PBEsol run on Zr2CN (No. 166), O at the N position, 1 of 7 replaced finished: density of electronic states g(E) within roughly 0.4 eV on either side of the Fermi level = 0.254 states/eV per atom
GFN1-xTB (tight binding) run on Pt5S2Se8 (No. 164) finished: density of electronic states g(E) within roughly 0.4 eV on either side of the Fermi level = 0.334 states/eV per atom